According to r2SCAN meta-GGA, substitutional tellurium on the sulfur site (Te_S) (site 4 of 6) in a sheet of AsS6Sb3 (site fraction 1/18) (remark: doubtful: it relaxed to a cell whose proportions differ from the given one's by over 8%) has an electron affinity (EA) of 4.16 eV.

At the HSE06+D3 level, a two-dimensional (2D) nanosheet of Ga3In3SSe5 [Cm] (1L) (remark: doubtful) shows an electron affinity (EA) of 3.91 eV.

At the r²SCAN+SOC level, the (010) surface of Na3ErCl6 [P21/c] (3.6 Å film) shows an electron affinity (EA) of 6.01 eV.

According to GGA-PBEsol, the (1 0 0) facet of AsCdCs2H [P21/m] (7.2 Å thick film) has an electron affinity (EA) of 0.89 eV.